First-principles data

With DFT-r2SCAN, we obtain for rutile NiF$_{2}$ [P4$_{2}$/mnm] an energy of the lowest non-altermagnetic order relative to the lowest altermagnetic order of 6.2 meV per magnetic atom, an average altermagnetic (AM) splitting of opposite-spin bands of 0.029 eV and a largest altermagnetic band splitting of 0.30 eV.
Calculations on CoRbO$_{2}$ [Pna2$_{1}$] with r2SCAN+U yield an energy of the lowest non-altermagnetic order relative to the lowest altermagnetic order of 54.6 meV per magnetic atom, an average altermagnetic (AM) splitting of opposite-spin bands of 0.014 eV and a largest altermagnetic band splitting of 0.17 eV.